{"compound": "zincblende GaAs", "system": "As antisite on the Ga site paired with As-site O (AsGa–OAs), charge state +1, C_3v symmetry", "method": "PBEsol at r2SCAN's lattice", "mean distance from O to 3 Ga neighbours (for the defect's O, 64-site cell, one k-point) [Å]": 1.997}